DFT results

When Ta₃C₄ in Immm, #71 (using the Ta₃B₄ cell parameters) is calculated with DFT (PBEsol) (remark: doubtful: a control may not isolate what it is meant to, or may not be quite as described), the electronic DOS in a window of about ±0.2 eV centered on the Fermi energy is 0.387 states/eV per atom. When W₂CoIr in Pmma, #51 is calculated with r2SCAN meta-GGA, the cell volume per atom is 14.0 Å³/atom. When NbHf₂Se₂Te₄ in P3m1, #156 (using the NbMo₂Se₂Te₄ cell parameters) is calculated with HSE06 hybrid DFT, the electronic DOS in a window of about ±0.2 eV centered on the Fermi energy is 0.598 states/eV per atom. We ran r2SCAN meta-GGA on LaHfPO₆ in P312, #149 and found that its electron effective mass m* is 0.66 mₑ. When ErMoN₂ in R3̄m, #166 is calculated with MACE-MPA-0 (machine-learned potential) (remark: not the ground state), the enthalpy of formation is -1.01 eV atom⁻¹. When NaLi₂CrO₄ in I4̄2m, #121 is calculated with r2SCAN meta-GGA, the enthalpy of formation is -2.14 eV atom⁻¹. We ran HSE06 hybrid DFT on Ti3Pt3Ge2Si in Imm2 (+1.6% biaxial strain in the (001) plane) and found that its theoretical smallest valence-to-conduction band gap at the same k-point is 1.753 eV. We ran DFT (PBEsol) on Hf₄AlC₃ in P6₃/mmc, #194 (biaxial ε∥ = +0.5%, (112̄0) plane) and found that its theoretical bandgap energy is 0.00 eV. When ordered Ta₀.₂₅Nb₀.₇₅As₀.₅P₀.₅ in Cm, #8 ((001) plane strained biaxially by +2.25%, remaining dimensions unchanged) is calculated with HSEsol, the theoretical bandgap energy is 0.00 eV. We ran DFT (PBEsol) on MoRu5Si4 in P4/mmm (remark: without LO-TO splitting) and found that its highest-frequency Γ mode without LO–TO splitting is 465 cm⁻¹. When Fe₃Pt₈ in C2/m, #12 is calculated with EAM (force field), the wavenumber of the lowest-lying optical phonon at the Brillouin zone centre (negative if imaginary) is 55.42 cm⁻¹. We ran DFT (PBEsol) on Be₈ZrTa₃ in Fmmm, #69 (remark: without LO-TO splitting) and found that its highest-frequency Γ mode without LO–TO splitting is 718 cm⁻¹. We ran r2SCAN meta-GGA on L21 FeCo₂Ga (biaxial ε∥ = -1.6%, (001) plane) and found that its volumetric mass density is 8.983 g/cm³, its ⟨dNN⟩ is 2.446 angstrom, its shortest bond length from Fe to its first coordination sphere is 2.446 angstrom, its maximum distance from Fe to its first-shell neighbors is 2.446 angstrom and its strain along the (001) plane normal is 2.055 %. We ran PET-MAD-S 1.6 (machine-learned potential) on body-centered cubic metallic lead (uniaxial strain ε = +1% along [001]) and found that its strain energy Es is -0.150 meV/atom and its axial stress under uniaxial loading (tensile positive) is -0.131 GPa. We ran QSGW on disodium oxide (Na₂O) in P4₂/mnm, #136 and found that its theoretical smallest valence-to-conduction band gap at the same k-point is 4.767 eV. We ran r2SCAN meta-GGA on Cu₂Ni₃Sn₂ in Cm, #8 (applied [100]–[010] shear of +4.5%) and found that its theoretical bandgap energy is 0.00 eV.